Relaxed structures from a DFT study of interstitial V at the Lomer edge dislocation in Si (Fd-3m)

They can include metastable forms and reference structures, such as a clean host or a free molecule. Learned potentials proposed many of the starting structures, and made any amorphous part.

The defect in the dipole's cell (Si560V, charge +1, net moment 4 μB), relaxed in r2SCAN:
561
Lattice="19.118 -19.3038 -1.9265 19.1181 19.3038 1.9234 0 0 15.3992" pbc="T T T"
Si 19.201 -17.252 -0.001
Si 21.215 -15.867 -0.002
Si 17.392 -15.845 -0.001
Si 15.929 -11.694 -0.001
Si 19.64 -11.742 -0.002
Si 23.473 -11.734 -0.002
Si 12.221 -11.466 -0.002
Si 25.452 -10.369 -0.002
Si 17.804 -10.315 -0.001
Si 21.559 -10.345 -0.002
Si 10.194 -10.231 -0.001
Si 14.141 -10.244 -0.001
Si 8.271 -6.463 0
Si 12.117 -6.462 -0.001
Si 15.827 -6.307 -0.001
Si 19.531 -6.193 -0.002
Si 23.397 -6.166 -0.002
Si 27.35 -6.035 -0.002
Si 31.274 -6.035 -0.002
Si 10.193 -5.232 -0.001
Si 6.486 -5.017 0
Si 13.901 -5.016 -0.001
Si 17.58 -4.814 -0.002
Si 21.396 -4.805 -0.002
Si 25.289 -4.739 -0.002
Si 33.335 -4.74 -0.002
Si 29.312 -4.572 -0.002
Si 9.002 -1.242 -0.001
Si 11.384 -1.242 0
Si 5.41 -0.764 0
Si 14.976 -0.763 -0.001
Si 1.54 -0.71 0
Si 18.847 -0.71 -0.001
Si 22.72 -0.669 -0.002
Si 35.904 -0.668 -0.004
Si 26.663 -0.547 -0.004
Si 31.962 -0.548 -0.004
Si 18.849 -18.594 1.924
Si 17.577 -14.49 1.924
Si 21.394 -14.497 1.923
Si 19.53 -13.107 1.924
Si 23.395 -13.135 1.923
Si 15.823 -12.996 1.927
Si 10.194 -8.99 1.94
Si 14.056 -8.993 1.943
Si 17.789 -8.983 1.925
Si 21.554 -8.955 1.923
Si 25.45 -8.934 1.923
Si 29.312 -8.927 1.923
Si 8.256 -7.736 1.924
Si 12.131 -7.735 1.923
Si 15.905 -7.614 1.928
Si 19.632 -7.56 1.924
Si 23.471 -7.568 1.923
Si 27.376 -7.482 1.923
Si 10.193 -3.989 1.925
Si 6.581 -3.717 1.925
Si 13.806 -3.717 1.925
Si 17.389 -3.458 1.923
Si 21.215 -3.435 1.923
Si 25.162 -3.341 1.923
Si 33.462 -3.342 1.923
Si 29.313 -3.111 1.923
Si 8.504 -2.474 1.924
Si 11.882 -2.475 1.925
Si 4.984 -2.096 1.925
Si 15.403 -2.095 1.924
Si 19.198 -2.052 1.923
Si 23.056 -2.02 1.923
Si 35.567 -2.02 1.922
Si 27.059 -1.894 1.923
Si 31.566 -1.895 1.923
Si 7.939 1.896 1.925
Si 12.448 1.896 1.924
Si 3.938 2.021 1.925
Si 16.449 2.022 1.924
Si 20.305 2.052 1.924
Si 24.096 2.09 1.924
Si 34.529 2.091 1.922
Si 27.606 2.454 1.922
Si 31.019 2.455 1.922
Si 10.193 3.112 1.924
Si 6.043 3.343 1.924
Si 14.343 3.343 1.924
Si 18.29 3.437 1.924
Si 22.115 3.457 1.924
Si 25.696 3.709 1.923
Si 32.929 3.71 1.922
Si 29.312 3.935 1.921
V 29.312 6.493 1.922
Si 8.258 7.483 1.924
Si 12.129 7.483 1.924
Si 16.032 7.569 1.924
Si 19.866 7.56 1.924
Si 23.576 7.609 1.923
Si 27.286 7.837 1.922
Si 10.194 8.927 1.924
Si 14.054 8.935 1.924
Si 17.946 8.957 1.924
Si 21.701 8.989 1.923
Si 25.364 9.057 1.923
Si 23.679 12.997 1.923
Si 16.109 13.137 1.925
Si 19.973 13.109 1.924
Si 18.109 14.498 1.924
Si 21.925 14.489 1.924
Si 19.2 -17.251 3.849
Si 21.216 -15.867 3.848
Si 17.391 -15.844 3.85
Si 19.629 -11.741 3.848
Si 23.47 -11.733 3.848
Si 12.111 -11.554 3.844
Si 25.449 -10.369 3.848
Si 14.049 -10.304 3.848
Si 17.785 -10.319 3.849
Si 21.552 -10.346 3.848
Si 19.532 -6.193 3.849
Si 23.397 -6.166 3.848
Si 27.35 -6.035 3.848
Si 31.274 -6.035 3.848
Si 10.193 -5.235 3.849
Si 6.487 -5.018 3.85
Si 13.901 -5.017 3.849
Si 17.582 -4.812 3.849
Si 21.396 -4.805 3.848
Si 25.289 -4.739 3.847
Si 33.335 -4.74 3.848
Si 29.312 -4.572 3.848
Si 9.002 -1.242 3.849
Si 11.384 -1.243 3.85
Si 14.976 -0.763 3.849
Si 18.847 -0.711 3.849
Si 22.72 -0.669 3.849
Si 35.904 -0.669 3.848
Si 26.663 -0.547 3.85
Si 31.962 -0.547 3.849
Si 7.545 0.546 3.849
Si 12.841 0.546 3.849
Si 16.784 0.669 3.849
Si 20.656 0.71 3.849
Si 24.529 0.763 3.85
Si 34.096 0.764 3.849
Si 10.193 4.572 3.849
Si 6.169 4.741 3.849
Si 14.218 4.74 3.849
Si 18.112 4.807 3.849
Si 21.929 4.812 3.849
Si 25.614 5.018 3.836
Si 33.01 5.018 3.836
Si 8.231 6.036 3.849
Si 12.155 6.036 3.849
Si 16.109 6.167 3.849
Si 19.977 6.195 3.849
Si 27.397 6.471 3.841
Si 31.229 6.473 3.841
Si 17.952 10.347 3.85
Si 14.056 10.369 3.849
Si 16.035 11.735 3.849
Si 19.873 11.743 3.849
Si 12.13 11.821 3.849
Si 22.116 15.845 3.849
Si 18.29 15.868 3.849
Si 20.307 17.251 3.848
Si 15.897 -11.682 3.85
Si 10.194 -10.278 3.855
Si 8.27 -6.466 3.852
Si 12.117 -6.465 3.851
Si 15.829 -6.303 3.853
Si 5.41 -0.764 3.85
Si 1.54 -0.711 3.85
Si 3.603 0.669 3.85
Si 28.124 1.241 3.854
Si 30.501 1.241 3.854
Si 29.314 5.128 3.936
Si 23.683 6.308 3.851
Si 21.717 10.321 3.85
Si 25.45 10.309 3.867
Si 23.601 11.689 3.852
Si 18.849 -18.593 5.774
Si 17.583 -14.487 5.774
Si 21.396 -14.496 5.773
Si 19.533 -13.107 5.773
Si 23.397 -13.135 5.773
Si 15.83 -12.994 5.775
Si 10.194 -9.001 5.78
Si 14.048 -9.011 5.771
Si 17.784 -8.983 5.774
Si 21.552 -8.955 5.773
Si 25.449 -8.934 5.773
Si 29.312 -8.926 5.772
Si 8.258 -7.743 5.774
Si 12.129 -7.743 5.774
Si 15.893 -7.624 5.771
Si 19.629 -7.561 5.773
Si 23.47 -7.568 5.772
Si 27.376 -7.483 5.772
Si 10.193 -3.99 5.775
Si 6.581 -3.718 5.775
Si 13.806 -3.718 5.775
Si 17.388 -3.458 5.775
Si 21.215 -3.436 5.774
Si 25.161 -3.342 5.773
Si 33.463 -3.343 5.773
Si 29.313 -3.111 5.773
Si 8.504 -2.476 5.774
Si 11.882 -2.476 5.774
Si 4.984 -2.096 5.775
Si 15.403 -2.095 5.774
Si 19.198 -2.053 5.775
Si 23.056 -2.021 5.774
Si 35.568 -2.021 5.773
Si 27.058 -1.897 5.774
Si 31.567 -1.897 5.774
Si 7.939 1.896 5.774
Si 12.448 1.896 5.774
Si 3.938 2.022 5.775
Si 16.449 2.022 5.774
Si 20.306 2.053 5.773
Si 24.104 2.101 5.771
Si 34.521 2.102 5.77
Si 27.61 2.462 5.776
Si 31.016 2.461 5.777
Si 10.193 3.111 5.774
Si 6.044 3.343 5.774
Si 14.343 3.343 5.774
Si 18.29 3.437 5.774
Si 22.115 3.459 5.775
Si 25.702 3.727 5.774
Si 32.923 3.728 5.773
Si 8.257 7.484 5.774
Si 12.13 7.483 5.774
Si 16.035 7.569 5.774
Si 19.877 7.562 5.774
Si 23.609 7.621 5.775
Si 27.396 7.749 5.767
Si 10.194 8.927 5.774
Si 14.056 8.935 5.774
Si 17.953 8.956 5.774
Si 21.72 8.984 5.774
Si 25.457 8.999 5.772
Si 23.677 13 5.777
Si 16.109 13.137 5.774
Si 19.973 13.11 5.774
Si 18.109 14.498 5.774
Si 21.923 14.491 5.775
Si 29.314 3.954 5.866
Si 19.201 -17.25 7.698
Si 21.217 -15.866 7.698
Si 17.392 -15.843 7.698
Si 15.897 -11.679 7.699
Si 19.63 -11.74 7.698
Si 23.47 -11.733 7.697
Si 12.13 -11.546 7.699
Si 25.449 -10.369 7.697
Si 10.194 -10.289 7.699
Si 14.055 -10.29 7.698
Si 17.786 -10.319 7.698
Si 21.553 -10.345 7.697
Si 8.271 -6.468 7.699
Si 12.116 -6.468 7.699
Si 15.823 -6.313 7.699
Si 19.53 -6.194 7.698
Si 23.396 -6.167 7.698
Si 27.35 -6.035 7.698
Si 31.274 -6.035 7.698
Si 10.193 -5.237 7.699
Si 6.488 -5.02 7.699
Si 13.9 -5.02 7.699
Si 17.577 -4.818 7.698
Si 21.395 -4.806 7.698
Si 25.288 -4.74 7.697
Si 33.336 -4.741 7.698
Si 29.312 -4.573 7.698
Si 9.002 -1.243 7.699
Si 11.384 -1.243 7.699
Si 5.41 -0.764 7.7
Si 14.976 -0.763 7.698
Si 1.54 -0.709 7.7
Si 18.847 -0.709 7.698
Si 22.721 -0.665 7.697
Si 35.903 -0.665 7.696
Si 26.66 -0.547 7.698
Si 31.965 -0.548 7.698
Si 7.545 0.546 7.699
Si 12.841 0.546 7.699
Si 3.603 0.669 7.7
Si 16.784 0.67 7.699
Si 20.656 0.711 7.698
Si 24.529 0.768 7.698
Si 34.096 0.769 7.696
Si 28.121 1.239 7.704
Si 30.504 1.238 7.705
Si 10.193 4.573 7.699
Si 6.17 4.741 7.699
Si 14.217 4.74 7.699
Si 18.109 4.807 7.699
Si 21.924 4.815 7.699
Si 25.605 5.025 7.699
Si 33.019 5.026 7.698
Si 29.313 5.26 7.733
Si 8.232 6.036 7.699
Si 12.155 6.036 7.699
Si 16.108 6.168 7.699
Si 19.973 6.195 7.699
Si 23.676 6.309 7.699
Si 27.385 6.476 7.698
Si 31.24 6.477 7.698
Si 17.954 10.347 7.699
Si 21.722 10.321 7.698
Si 25.458 10.291 7.695
Si 14.057 10.37 7.699
Si 16.036 11.734 7.699
Si 19.876 11.742 7.699
Si 23.613 11.679 7.696
Si 12.13 11.821 7.699
Si 22.117 15.844 7.7
Si 18.291 15.868 7.7
Si 20.307 17.251 7.699
Si 18.85 -18.593 9.623
Si 17.583 -14.487 9.623
Si 21.396 -14.496 9.623
Si 19.533 -13.107 9.622
Si 23.397 -13.135 9.622
Si 15.83 -12.994 9.622
Si 10.194 -9.001 9.617
Si 14.048 -9.011 9.626
Si 17.784 -8.983 9.623
Si 21.552 -8.955 9.623
Si 25.449 -8.934 9.622
Si 29.312 -8.927 9.622
Si 8.258 -7.743 9.624
Si 12.129 -7.742 9.623
Si 15.893 -7.624 9.626
Si 19.628 -7.561 9.623
Si 23.47 -7.569 9.622
Si 27.376 -7.483 9.622
Si 10.193 -3.991 9.623
Si 6.581 -3.718 9.623
Si 13.806 -3.718 9.623
Si 17.388 -3.458 9.621
Si 21.216 -3.434 9.622
Si 25.161 -3.342 9.622
Si 33.464 -3.343 9.622
Si 29.313 -3.111 9.622
Si 8.504 -2.476 9.623
Si 11.882 -2.476 9.624
Si 4.984 -2.096 9.624
Si 15.403 -2.095 9.623
Si 19.198 -2.052 9.622
Si 23.057 -2.018 9.623
Si 35.567 -2.018 9.622
Si 27.057 -1.897 9.622
Si 31.568 -1.897 9.622
Si 7.939 1.896 9.624
Si 12.447 1.896 9.624
Si 3.939 2.022 9.624
Si 16.448 2.022 9.623
Si 20.305 2.054 9.623
Si 24.102 2.1 9.623
Si 34.523 2.101 9.622
Si 27.619 2.476 9.622
Si 31.006 2.476 9.622
Si 10.193 3.112 9.624
Si 6.044 3.344 9.624
Si 14.342 3.343 9.624
Si 18.289 3.437 9.624
Si 22.114 3.46 9.624
Si 25.699 3.723 9.622
Si 32.925 3.723 9.622
Si 29.312 3.982 9.622
Si 8.258 7.484 9.624
Si 12.13 7.483 9.624
Si 16.035 7.57 9.624
Si 19.876 7.563 9.623
Si 23.609 7.624 9.623
Si 27.377 7.756 9.623
Si 10.194 8.927 9.624
Si 14.056 8.935 9.624
Si 17.953 8.956 9.624
Si 21.72 8.985 9.623
Si 25.451 9.013 9.623
Si 23.682 12.99 9.623
Si 16.11 13.136 9.624
Si 19.975 13.109 9.624
Si 18.11 14.498 9.624
Si 21.928 14.484 9.623
Si 19.2 -17.251 11.548
Si 21.216 -15.867 11.547
Si 17.392 -15.844 11.546
Si 15.897 -11.682 11.547
Si 19.63 -11.741 11.548
Si 23.47 -11.733 11.547
Si 25.449 -10.369 11.547
Si 10.194 -10.277 11.542
Si 14.049 -10.303 11.549
Si 17.785 -10.319 11.548
Si 21.552 -10.346 11.547
Si 8.27 -6.465 11.546
Si 12.117 -6.464 11.546
Si 15.829 -6.303 11.544
Si 19.532 -6.193 11.547
Si 23.397 -6.166 11.547
Si 27.35 -6.035 11.547
Si 31.274 -6.035 11.547
Si 10.193 -5.235 11.549
Si 6.486 -5.018 11.548
Si 13.901 -5.017 11.548
Si 17.582 -4.811 11.547
Si 21.396 -4.805 11.547
Si 25.288 -4.739 11.547
Si 33.336 -4.74 11.547
Si 29.312 -4.572 11.547
Si 9.002 -1.243 11.548
Si 11.384 -1.243 11.549
Si 5.41 -0.764 11.549
Si 14.976 -0.763 11.548
Si 1.541 -0.71 11.549
Si 18.847 -0.71 11.548
Si 22.72 -0.666 11.549
Si 35.904 -0.665 11.547
Si 26.66 -0.548 11.547
Si 31.965 -0.548 11.546
Si 7.545 0.546 11.549
Si 12.841 0.546 11.548
Si 3.603 0.669 11.549
Si 16.784 0.669 11.548
Si 20.656 0.71 11.547
Si 24.529 0.768 11.548
Si 34.096 0.769 11.547
Si 28.121 1.239 11.54
Si 30.504 1.238 11.54
Si 10.193 4.573 11.549
Si 6.17 4.741 11.549
Si 14.217 4.74 11.549
Si 18.109 4.807 11.548
Si 21.924 4.816 11.548
Si 25.605 5.025 11.546
Si 33.019 5.026 11.545
Si 29.313 5.26 11.511
Si 8.232 6.036 11.549
Si 12.155 6.036 11.549
Si 16.108 6.168 11.549
Si 19.973 6.196 11.548
Si 23.676 6.31 11.546
Si 27.385 6.476 11.547
Si 31.239 6.477 11.546
Si 17.954 10.347 11.549
Si 21.722 10.32 11.548
Si 14.057 10.369 11.549
Si 16.036 11.734 11.549
Si 19.876 11.741 11.549
Si 23.612 11.679 11.55
Si 12.13 11.821 11.549
Si 22.116 15.844 11.546
Si 18.29 15.87 11.548
Si 20.307 17.251 11.547
Si 12.111 -11.554 11.553
Si 25.458 10.292 11.55
Si 29.314 3.954 13.377
Si 18.849 -18.594 13.473
Si 17.577 -14.49 13.472
Si 21.393 -14.497 13.472
Si 19.53 -13.108 13.472
Si 23.395 -13.136 13.472
Si 15.823 -12.996 13.47
Si 10.194 -8.99 13.457
Si 14.056 -8.993 13.454
Si 17.789 -8.982 13.471
Si 21.554 -8.955 13.472
Si 25.45 -8.934 13.472
Si 29.312 -8.926 13.472
Si 8.256 -7.736 13.474
Si 12.131 -7.735 13.474
Si 15.905 -7.614 13.469
Si 19.632 -7.559 13.472
Si 23.472 -7.568 13.472
Si 27.376 -7.482 13.472
Si 10.193 -3.989 13.473
Si 6.581 -3.717 13.473
Si 13.806 -3.717 13.473
Si 17.388 -3.458 13.473
Si 21.215 -3.436 13.472
Si 25.161 -3.342 13.472
Si 33.463 -3.343 13.472
Si 29.312 -3.111 13.472
Si 8.504 -2.474 13.473
Si 11.882 -2.475 13.474
Si 4.984 -2.096 13.474
Si 15.403 -2.095 13.473
Si 19.198 -2.052 13.473
Si 23.056 -2.02 13.472
Si 35.568 -2.02 13.471
Si 27.058 -1.897 13.471
Si 31.567 -1.897 13.471
Si 7.939 1.896 13.474
Si 12.448 1.896 13.473
Si 3.938 2.022 13.474
Si 16.449 2.022 13.473
Si 20.306 2.053 13.473
Si 24.104 2.101 13.475
Si 34.521 2.102 13.474
Si 27.61 2.462 13.467
Si 31.017 2.46 13.467
Si 10.193 3.112 13.474
Si 6.044 3.344 13.473
Si 14.343 3.343 13.474
Si 18.29 3.437 13.473
Si 22.115 3.459 13.472
Si 25.702 3.727 13.471
Si 32.923 3.728 13.47
Si 8.257 7.484 13.474
Si 12.13 7.483 13.474
Si 16.035 7.569 13.474
Si 19.877 7.562 13.473
Si 23.609 7.621 13.471
Si 27.396 7.75 13.477
Si 10.194 8.927 13.474
Si 14.056 8.935 13.474
Si 17.953 8.956 13.474
Si 21.72 8.984 13.473
Si 25.457 8.999 13.473
Si 23.677 13 13.469
Si 16.11 13.136 13.474
Si 19.973 13.11 13.472
Si 18.109 14.499 13.473
Si 21.923 14.491 13.472
Si 29.313 5.128 15.306
Si 7.544 0.547 15.399
Si 12.842 0.547 15.398
Si 3.603 0.669 15.399
Si 16.784 0.669 15.398
Si 20.657 0.71 15.397
Si 24.529 0.763 15.396
Si 34.096 0.764 15.395
Si 28.124 1.241 15.39
Si 30.502 1.241 15.391
Si 10.193 4.572 15.399
Si 6.169 4.741 15.398
Si 14.218 4.74 15.399
Si 18.112 4.806 15.398
Si 21.929 4.812 15.398
Si 25.614 5.017 15.408
Si 33.01 5.018 15.408
Si 8.231 6.036 15.399
Si 12.155 6.036 15.399
Si 16.109 6.167 15.399
Si 19.977 6.195 15.398
Si 23.683 6.307 15.394
Si 27.396 6.471 15.403
Si 31.229 6.472 15.403
Si 17.952 10.347 15.399
Si 21.717 10.321 15.396
Si 25.45 10.309 15.379
Si 14.056 10.37 15.399
Si 16.034 11.735 15.399
Si 19.873 11.744 15.398
Si 23.601 11.69 15.394
Si 12.13 11.821 15.399
Si 22.116 15.845 15.398
Si 18.291 15.868 15.398
Si 20.307 17.251 15.398
